r2SCAN+D3(BJ) run on titanium(IV) oxide [P6_222] (remark: doubtful) finished: harmonic average of the effective mass of holes over crystal directions = 1.738 m_e; vs expt.: TiO2 (anatase, I41/amd): hole mass = 0.8 m_e (298 K)
DFT (PBEsol) run on Ba2SnTiO6 [Amm2], +1.5% uniaxial strain along [001] (remark: doubtful) finished: harmonic average of the effective mass of holes over crystal directions = 1.154 m_e
DFT (r2SCAN) run on defect chalcopyrite mercury selenogallate finished: harmonic average of the effective mass of holes over crystal directions = 0.295 m_e
DFT (PBEsol) run on hexagonal WO3 [P6/mmm], at 6 GPa (remark: doubtful) finished: harmonic average of the effective mass of holes over crystal directions = 1.821 m_e
DFT (PBEsol) run on Al4P3As [Amm2], +2.4% uniaxial strain along [010], other dimensions held finished: harmonic average of the effective mass of holes over crystal directions = 0.306 m_e, strain energy = 5.501 meV per atom, uniaxial stress (tension positive) = 3.433 GPa
GLLB-SC run on TiZrBa2O6 [Amm2] (remark: doubtful) finished: harmonic average of the effective mass of holes over crystal directions = 1.524 m_e
PW91 run on lithium calcium germanate [I-42m], -0.5% biaxial strain in the (001) plane (remark: doubtful) finished: harmonic average of the effective mass of holes over crystal directions = 1.861 m_e
DFT-LDA run on MgSn3O4 [P4mm] finished: harmonic average of the effective mass of holes over crystal directions = 0.969 m_e